Calculated properties

* Ba$_{8}$Pd$_{3}$ (R$\bar{3}$, rhombohedral): r2SCAN, from the optical spectrum plasma energy of the free electrons 1.17 eV
* Lu$_{2}$Ni$_{4}$SiP$_{3}$ (P4mm, tetragonal): r2SCAN, from the optical spectrum plasma energy of the free electrons 4.46 eV
* TiNbS$_{4}$ (P2/m, monoclinic): r2SCAN, from the optical spectrum plasma energy of the free electrons 3.29 eV
* NaAuZn$_{2}$ (Fm$\bar{3}$m, cubic): r2SCAN, from the optical spectrum plasma energy of the free electrons 8.14 eV